Within r²SCAN, a (10-10)-cut slab of ScAuSn (thickness ≈ 8 Å, indices referred to the ordered cell, Ag substituted for the outermost Au) is found to have a calculated bandgap of 0.00 eV. Within GGA-PBEsol, hexagonal Li2Ba2SbBi (11-20) (P-6m2) (film thickness 7.4 Å) (remark: doubtful: the gap is so narrow that the bands may be crossed or inverted) is found to have a calculated bandgap of 0.07 eV.